Calculated properties

[PBEsol] ThGa2 [I41/amd], (105) surface: surface energy per unit area = 1.45 J m-2